Calculated properties

LDA predicts that Pb at the As position (3-fold site) in As₄Se₃ (tetraarsenic triselenide) (R-3m) (site fraction 1/28) (remark: doubtful: it includes the strain energy of another functional's geometry) has a ΔE_sub of 0.27 eV. PET-OMat-S (machine-learned potential) gives In substituting for Si in Mn5Si3-type Zr5Si3 (P63/mcm) (1 in 12) a ΔE_sub of 1.90 eV. PET-OMat-S (machine-learned potential) predicts that Sb at the Te position (site 1 of 2) in CdZn₃S₂Te₂ (P3m1) (site fraction 1/8) has a ΔE_sub of 1.40 eV. HSE06+D3(BJ) gives Ca at the Sn position (site 2 of 2) in SnS₂ (tin disulfide) (R-3m) (site fraction 1/12) (remark: doubtful: it includes the strain energy of another functional's geometry) a ΔE_sub of 0.28 eV. r²SCAN+D3(BJ)-ATM predicts that As at the S position (site 4 of 5) in W₃MoS₅Te₃ (Pm) (site fraction 1/10) has a ΔE_sub of 2.08 eV. PET-OMAD-S (machine-learned potential) predicts that Al at the Sn position (next to 2 Ag, 6 Cu and 4 Ni) in Ni₄AgCu₄Sn₃ (Cm) (site fraction 1/9) has a ΔE_sub of -0.80 eV. r²SCAN predicts that Ge at the In position (site 1 of 2) in Zr₅AgIn₄ (P4/mmm) (site fraction 1/16) has a ΔE_sub of 0.13 eV. PET-OMat-S (machine-learned potential) gives Ga at the Au position in Au₂Pd₃Sn₂ (C2/m) (site fraction 1/8) a ΔE_sub of -0.29 eV.